DFT results

crystal, symmetry, system, theory, remark, result
AuAgF₆, "P312, #149", "neutral Cu at an interstitial site, 24 atoms per supercell", r2SCAN+rVV10, -, total magnetization of the cell 1 Bohr magnetons; largest atomic spin magnetic moment 0.669 Bohr magnetons
ScZr₂PdCu₂Al₃, "Amm2, #38", "Cd replacing Pd, substituted fraction x = 1/4", SevenNet-l3i5 (machine-learned potential), -, substitutional energy 2.4 eV
MoRu5Co, P3m1, "W substituting for Mo (next to 3 Co, 6 Mo and 3 Ru), 16.7% W", GGA-PBEsol, -, DOS near E_F (about ±0.4 eV) 0.971 states/eV per atom; spin polarisation near the Fermi level -0.36 %; largest atomic spin magnetic moment 1.151 Bohr magnetons
CaTlTeI, R3m, -, rVV10, -, calculated largest energy gap near the Fermi level 1.905 eV; calculated electronic gap between occupied and empty levels 1.905 eV
AlGa₃Te₁₀, "P1, #1", -, r2SCAN+D3(BJ), -, direction-averaged hole mass m_h (harmonic mean) 0.309 m_0; enthalpy of mixing ΔH_mix from the C2/m end members Al₂Te₅ and Ga₂Te₅ 0.719 meV per atom
SrCuP, P-6m2, "neutral Cu-on-P antisite, 24-atom cell, from the pure elements", GGA-PBEsol, -, energy of formation 3.1 eV
V₃S₄, "C2/m, #12", -, TM, -, calculated E_g 0.0 eV
SrAu₃Ge, "C2/m, #12", "neutral Au on the Ge site, 30-atom host supercell, chemical potentials taken from the elemental phases", r²SCAN, -, energy of formation 0.4 eV
TiHfCN, "Pmm2, #25", -, r2SCAN+SOC, -, DOS near E_F (about ±0.4 eV) 0.273 states/eV per atom
UPtAl, P-62m, "neutral Pt vacancy (next to 6 Al and 3 U), 27-atom cell", HISS, -, DOS near E_F (about ±0.4 eV) 0.437 states/eV per atom; spin polarisation near the Fermi level 10.95 %; total magnetization of the cell 20.27 Bohr magnetons; largest atomic spin magnetic moment 2.009 Bohr magnetons
Hf5Ti2C7, P-1, "neutral Hf vacancy (site 3 of 3), 42-atom cell, from the pure elements", DFT-LDA, doubtful: it includes the strain energy of another functional's geometry, energy of formation 9.8 eV
Sr₆Sn₂O, "P2₁/c, #14", "neutral missing Sr atom (site 3 of 3), 36-atom host supercell, chemical potentials taken from the elemental phases", HSE, doubtful: it includes the strain energy of another functional's geometry, energy of formation 0.7 eV
Nb₄CoAs, "P4/mcc, #124", "neutral As on the Nb site, 24 atoms per supercell", HSE, -, DOS near E_F (about ±0.4 eV) 0.522 states/eV per atom
NbNi4Al5, P4/mmm, "(101) surface, 8.4 Å film", HSE, -, DOS near E_F (about ±0.2 eV) 0.369 states/eV per atom
CsGdMnSe₃, "Cmcm, #63", "I replacing Se (next to 2 Mn), substituted fraction x = 1/18", r²SCAN, not the ground state, total magnetization of the cell 71 Bohr magnetons; largest atomic spin magnetic moment 7.048 Bohr magnetons
Nb₄CoAg₂, "Cmmm, #65", -, DFT-LDA, doubtful: it includes the strain energy of another functional's geometry, enthalpy of mixing ΔH_mix from the P6/mmm end members Nb₄Co₃ and Nb₄Ag₃ 65.32 meV per atom